Calculated properties

In2SeS (R3m, rhombohedral) by PBE+D3(BJ) (remark: without LO-TO splitting) → top zone-centre optical mode 264 1/cm
2H-carborundum by GW (G0W0@PBE) → calculated energy band gap 3.12 eV; vs observed: band gap = 3.3 eV (2H, 298 K, indirect, approximate)
PtNi3GeSi3 (Pm), +0.5% biaxial strain in the (001) plane by PBE → cell volume per atom 13.5 Å³ per atom
PbFe2TiO6 (R3, rhombohedral) by TPSS → max. atomic spin moment ms 3.739 μB